Simulation summary

Calculations on MgBe2Zn2S5 in R3m, No. 160 ((10-10)-plane biaxial strain: -3%) with DFT (r2SCAN) yield a hole effective mass mh* harmonically averaged over directions of 0.564 m_e, a strain energy of 16.71 meV per atom and an average in-plane stress (tensile positive) of -4.955 GPa.
With r2SCAN+rVV10, we obtain for rhombohedral BiFeO3 in R3c (+5.4% shear strain between [0001] and [11-20]) (remark: doubtful) a hole effective mass mh* harmonically averaged over directions of 1.880 m_e.
With r2SCAN+D3(BJ)-ATM, we obtain for BaSr2AlO4F in I4/mcm, No. 140 ((110)-plane biaxial strain: -1.6%) a hole effective mass mh* harmonically averaged over directions of 1.823 m_e, a strain energy of 5.169 meV per atom and an average in-plane stress (tensile positive) of -3.609 GPa.
With DFT (r2SCAN), we obtain for Ba3SrNb2O9 in P-3m1, No. 164 (-1.2% axial strain in the [11-20] direction) (remark: doubtful) a hole effective mass mh* harmonically averaged over directions of 1.852 m_e.
Calculations on WSBr2I2 in P1, No. 1 with rev-vdW-DF2 yield a hole effective mass mh* harmonically averaged over directions of 2.565 m_e.
Calculations on Mg3WN4 in C2/m (-0.5% biaxial strain in the (001) plane) with DFT (PBEsol) yield a hole effective mass mh* harmonically averaged over directions of 0.714 m_e, a strain energy of 0.329 meV per atom and an average in-plane stress (tensile positive) of -0.770 GPa.
With DFT (r2SCAN), we obtain for wurtz-stannite Ag2HgGeS4 a hole effective mass mh* harmonically averaged over directions of 0.360 m_e and a median optical transition energy of 5.003 eV.
With DFT (r2SCAN), we obtain for Hf2SnSiO8 in P2/m a hole effective mass mh* harmonically averaged over directions of 1.880 m_e.
With TM, we obtain for Sb4TeSe3Cl4 in P3m1, No. 156 (cell parameters taken from Sb4TeSe3Br4) a hole effective mass mh* harmonically averaged over directions of 1.204 m_e.
Calculations on Zn3Ga2Se6 in R3, No. 146 ((10-10)-plane biaxial strain: +2%) with DFT (PBEsol) yield a hole effective mass mh* harmonically averaged over directions of 0.328 m_e, a strain energy of 5.025 meV per atom and an average in-plane stress (tensile positive) of 1.812 GPa.
With WC, we obtain for Ca2GaNbO6 in I4/m, No. 87 (remark: doubtful) a hole effective mass mh* harmonically averaged over directions of 2.035 m_e.
With DFT (LDA), we obtain for Ge3Si3N8 in R3, No. 146 (+1.5% axial strain in the [0001] direction) (remark: doubtful) a hole effective mass mh* harmonically averaged over directions of 1.276 m_e.
With DFT (r2SCAN), we obtain for InAl5As3P3 in P3m1, No. 156 a hole effective mass mh* harmonically averaged over directions of 0.320 m_e.
Calculations on C4H10Cl2N10Zn in C2/c, No. 15 (at 12 GPa) with rVV10 (remark: doubtful) yield a hole effective mass mh* harmonically averaged over directions of 3.147 m_e.
Calculations on Be2Zn5S7 in R3m (+3% biaxial strain in the (0001) plane) with DFT (r2SCAN) yield a hole effective mass mh* harmonically averaged over directions of 0.581 m_e, a strain energy of 16.26 meV per atom and an average in-plane stress (tensile positive) of 4.586 GPa.
Calculations on HgTlN3O6 in R3, No. 146 with hybrid DFT (HSE06) (remark: doubtful) yield a hole effective mass mh* harmonically averaged over directions of 1.341 m_e.
With DFT (LDA), we obtain for Sn2SeTe in Pmn21 (+1.6% uniaxial strain along [100]) a hole effective mass mh* harmonically averaged over directions of 0.213 m_e.
With DFT (PBEsol), we obtain for LiICl2 in P63/mmc a hole effective mass mh* harmonically averaged over directions of 0.882 m_e.
Calculations on C14H26NiO6 in P-1, No. 2 with r2SCAN+rVV10 (remark: doubtful) yield a hole effective mass mh* harmonically averaged over directions of 6.279 m_e.
Calculations on MgAg2SnS4 in I-42m, No. 121 with DFT (r2SCAN) yield a hole effective mass mh* harmonically averaged over directions of 0.470 m_e.
With HSE06+D3(BJ), we obtain for C34H20F4O2 in P-1, No. 2 (at 3 GPa) (remark: doubtful) a hole effective mass mh* harmonically averaged over directions of 1.600 m_e.
Calculations on O1-nickel(IV) oxide (+3% axial strain in the [0001] direction) with r2SCAN+D3(BJ) yield a hole effective mass mh* harmonically averaged over directions of 3.410 m_e, a strain energy of 0.890 meV per atom and a tension-positive uniaxial stress of 0.920 GPa.
With DFT (r2SCAN), we obtain for KBaP in F-43m, No. 216 (remark: doubtful) a hole effective mass mh* harmonically averaged over directions of 1.331 m_e.
Calculations on K2Li4UO6 in P-3m1 with GAM (remark: doubtful) yield a hole effective mass mh* harmonically averaged over directions of 3.967 m_e.